Calculated properties

r2SCAN run on tetragonal Ba2ScTaO6 in P4/mmm finished: volume = 14.1 Å³ per atom